Simulation summary

compound, system, method, remark, result
gaseous SiH(NMe2)3, name: tris(dimethylamino)silane (3DMAS), G0W0@ωB97X-D3(BJ)//ωB97X-D3(BJ), not checked against measurements, "binding energy of occupied level 14 counted down from the HOMO, degenerate levels counted once 20.1 eV; binding energy of occupied level 15 counted down from the HOMO, degenerate levels counted once 21.1 eV; binding energy of occupied level 16 counted down from the HOMO, degenerate levels counted once 22.8 eV; binding energy of occupied level 17 counted down from the HOMO, degenerate levels counted once 27.3 eV; binding energy of occupied level 18 counted down from the HOMO, degenerate levels counted once 27.9 eV"
gaseous ZnEt(NEtMe), name: ethyl(ethylmethylamido)zinc, G0W0@ωB97X-D3(BJ)//ωB97X-D3(BJ), not checked against measurements, "binding energy of occupied level 14 counted down from the HOMO, degenerate levels counted once 15.6 eV; binding energy of occupied level 15 counted down from the HOMO, degenerate levels counted once 16.5 eV; binding energy of occupied level 16 counted down from the HOMO, degenerate levels counted once 16.5 eV; binding energy of occupied level 17 counted down from the HOMO, degenerate levels counted once 19.3 eV; binding energy of occupied level 18 counted down from the HOMO, degenerate levels counted once 19.9 eV; binding energy of occupied level 19 counted down from the HOMO, degenerate levels counted once 21.2 eV"